Calculated properties

Calculations on Se_S[0] in Pb₈S₃SeTe₄ (R3̄m, #166) (32 atoms per supercell) with r²SCAN50 yield a calculated largest energy gap near the Fermi level of 2.710 eV and a calculated electronic gap between occupied and empty levels of 2.710 eV.
With vdW-DF3-opt1, we obtain for ScCuOS (R-3m) a calculated largest energy gap near the Fermi level of 1.104 eV and a calculated electronic gap between occupied and empty levels of 1.104 eV.
Calculations on Bi_In in InSiTe₃ (P3̄1m, #162) (substitution level 1/6) with B1WC yield a calculated largest energy gap near the Fermi level of 1.201 eV and a calculated electronic gap between occupied and empty levels of 1.201 eV.
Calculations on thortveitite-type In₂Si₂O₇ with GW (G₀W₀@r²SCAN) yield a calculated largest energy gap near the Fermi level of 5.253 eV and a calculated electronic gap between occupied and empty levels of 5.253 eV.